First-principles data

I41md TaAs(101) on Ia-3d Y3Al5O12(110) by r2SCAN+rVV10 -> interface dipole 1.25 eV
Imma SiB3(010) on I4/m Ba2CaWO6(112) by r2SCAN+rVV10 -> interface dipole 0.70 eV
Cmcm ZrSi2(010) on F-43m SiGe(110) by r2SCAN+rVV10 -> interface dipole -0.35 eV
TiNBr on Bi2Te2Se by r2SCAN+rVV10 (remark: unreliable, as it has next to no gap) -> interface dipole -0.011 eV
Pnma Sn2S3 (001)/Pnma MgB4 (100) interface by r2SCAN+rVV10 -> interface dipole 0.98 eV
Ia-3 Gd2O3(110) on R3c LiTaO3(11-20) by r2SCAN+rVV10 -> interface dipole -1.71 eV
HgI2 on In2Se3-oct by r2SCAN+rVV10 -> interface dipole -0.067 eV
Pnma CaTiO3(001) on F-43m CdTe(110) by r2SCAN+rVV10 -> interface dipole -0.75 eV